DFT results

* Sc6PuO12 (R-3): r2SCAN E_form -3.60 eV atom⁻¹